Computed values

crystal, symmetry, system, theory, remark, result, experiment
wurtzite silicon carbide, -, temperature: 300, DFT (r2SCAN), -, lattice thermal conductivity along c at 300 K by the Boltzmann equation in r2SCAN 428.65 W/(m K), "SiC (6H, P63mc): thermal conductivity 273 W/(m K) (single crystal, along c, 300 K, semi-insulating)"
Ba2Ni3N2, "Aea2, orthorhombic", -, G0W0@r²SCAN, -, lifetime of electrons at 2 eV by G0W0 3.7 fs; inelastic mean free path of electrons at 2 eV by G0W0 1.0 nm; inelastic mean free path of electrons at 5 eV by G0W0 0.4 nm; lifetime of holes at 2 eV by G0W0 2.3 fs; inelastic mean free path of holes at 2 eV by G0W0 0.1 nm, -
Si2Te, "Cmcm, orthorhombic", -, Boltzmann equation in r²SCAN+D4, without scattering by electrons, mean lattice thermal conductivity at 300 K by the Boltzmann equation in r2SCAN 15.61 W/(m K); lattice thermal conductivity in r2SCAN with dispersion forces at 300 K in the worst direction 1.15 W/(m K); ratio of the best direction's lattice thermal conductivity to the worst's at 300 K by the Boltzmann equation in r2SCAN 23.11, -
NaInNb(PO4)3, "R3c, rhombohedral", -, an optimally tuned hybrid with spin-orbit coupling, -, calculated band gap 5.72 eV, -
ordered In0.5Al0.5BO3, "R-3, rhombohedral", -, hybrid DFT (HSE06), -, calculated least direct gap 6.10 eV; density 4.73 g/cm³; energy above competing phases 7 meV/atom, -
magnesium chromate (MgCrO4), "Cmcm, orthorhombic", "(011) slab, no spin", r²SCAN+rVV10, -, ionization energy 7.85 eV, -
Li2CuSb, "F-43m, cubic", -, Boltzmann equation in r²SCAN+rVV10, -, "share of the lattice thermal conductivity that is tunnelling between modes at 300 K by the Boltzmann equation in r2SCAN 5.09 %; ratio of the best direction's lattice thermal conductivity to the worst's at 300 K by the Boltzmann equation in r2SCAN 1.00; lattice thermal conductivity in its worst direction at 300 K by the Boltzmann equation in r2SCAN 4.44 W/(m K); mean width of the phonons, as a share of their frequency, at 300 K by the Boltzmann equation in r2SCAN 2.76 %; mean lattice thermal conductivity at 300 K by the Boltzmann equation in r2SCAN 4.44 W/(m K)", -
Ag3ZnIn, "P2_1/m, monoclinic", (10-1) slab, DFT (r2SCAN), -, work function 4.23 eV, -
BiSc3Te2, "R-3m, rhombohedral", -, DFT (r2SCAN), -, volume 26.2 Å³ per atom, -
HfZr2C2, C2/c, -, DFT (r2SCAN), -, formation energy -0.85 eV per atom, -
Tl3GaF6, Fm-3m, -, r²SCAN+rVV10, -, volume 17.7 Å³ per atom, -
BaMnTeO6, "P312, trigonal", -, Boltzmann equation in r²SCAN, without scattering by spins, ratio of the lattice thermal conductivity in r2SCAN at 300 K in the best direction to that in the worst 2.02; lattice thermal conductivity in r2SCAN at 300 K in the worst direction 4.84 W/(m K); mean lattice thermal conductivity at 300 K by the Boltzmann equation in r2SCAN 8.14 W/(m K), -